Calculated properties

Formula & Space group & Case & Method & Result \\
\hline
PtPd$_{3}$Ag$_{2}$ intermetallic & - & (001)-oriented film, about 8 Å thick (on the ordered crystal's own axes) & HSE06 & theoretical E$_{g}$ 0.0 eV \\
Cd4HgS2Se3 & R3m & (11-20) surface, 4.2 Å film & TASK & ionization potential (IP) 5.9 eV \\